MACE-MPA-0 (machine-learned potential) predicts that Lu6Ga2N in Fm-3m has a formation energy from the elements of -0.67 eV atom⁻¹. DFT (PBEsol) gives monoclinic Sr2Mg2SiGe in P2_1/m a formation energy from the elements of -0.50 eV atom⁻¹. r2SCAN meta-GGA predicts that monoclinic K3Ba6SbAs2O3 in C2/m has a formation energy from the elements of -1.70 eV atom⁻¹. MACE-MPA-0 (machine-learned potential) gives Pb5Se5Te in C2/m a formation energy from the elements of -0.37 eV atom⁻¹. RPA@r²SCAN gives GaAlP2 in P63mc a formation energy from the elements of -0.37 eV atom⁻¹. PET-MAD-S 1.6 (machine-learned potential) gives trigonal La2Cu6Al in P-3m1 a formation energy from the elements of -0.17 eV atom⁻¹. MACE-MPA-0+D3(BJ) (machine-learned potential) gives rhombohedral Sr2TeBr2 in R-3m a formation energy from the elements of -2.14 eV atom⁻¹. HSE06 hybrid DFT gives Ir3AgCu4 in Pmm2 (remark: doubtful: it includes the strain energy of another functional's geometry) a formation energy from the elements of 0.20 eV atom⁻¹. TM gives cubic FeIrMnGa in F-43m a formation energy from the elements of -0.24 eV atom⁻¹. HSE06 hybrid DFT gives Hf5In3 in Cmmm a formation energy from the elements of -0.15 eV atom⁻¹. r²SCAN+D3(BJ) gives orthorhombic SrCaTi4O8 in Amm2 a formation energy from the elements of -3.25 eV atom⁻¹. MACE-MPA-0 (machine-learned potential) predicts that tetragonal Ta4VFe3 in I4/mmm has a formation energy from the elements of -0.13 eV atom⁻¹. DFT (PBEsol) gives orthorhombic BaBiCuS3 in Cmcm a formation energy from the elements of -0.98 eV atom⁻¹. DFT (PBEsol) predicts that monoclinic La3Zn2Hg4 in C2/m has a formation energy from the elements of -0.52 eV atom⁻¹. vdW-DF2 predicts that orthorhombic Ca4ZnCu5Sn2 in Amm2 (remark: doubtful: it includes the strain energy of another functional's geometry) has a formation energy from the elements of -0.29 eV atom⁻¹. DFT (PBEsol) predicts that trigonal Zr3TaGe2 in P-3m1 has a formation energy from the elements of -0.53 eV atom⁻¹.